DFT results

According to PBEsol, triclinic Na<sub>3</sub>LiZn<sub>2</sub>Ge<sub>2</sub>Se<sub>8</sub> (P1) (remark: doubtful: the cell and its end members may not have kept one structure) has a mixing enthalpy with respect to Pc Li<sub>2</sub>ZnGeSe<sub>4</sub> and Pc Na<sub>2</sub>ZnGeSe<sub>4</sub> of 16.37 meV per atom.